{"formula": "(11-20)-oriented hexagonal perovskite rubidium cobalt trichloride surface", "sg": "No. 194", "case": "slab thickness = 6.9 Å", "xc": "HISS", "remark": "doubtful: the cell's symmetry or starting geometry may have kept it from a lower structure", "computed bandgap [eV]": 5.21}
{"formula": "(001)-oriented orthorhombic Lu2TiO5 surface", "sg": "No. 63", "case": "slab thickness = 10.3 Å", "xc": "r2SCAN meta-GGA", "computed bandgap [eV]": 3.45}
{"formula": "(100)-oriented tetragonal Ti6RuFe surface", "sg": "No. 139", "case": "slab thickness = 4.2 Å", "xc": "HSE06 hybrid DFT", "computed bandgap [eV]": 0.00}
{"formula": "Ti4Pd4Au3", "sg": "I4/mmm", "xc": "DFT (PBEsol)", "computed bandgap [eV]": 0.00}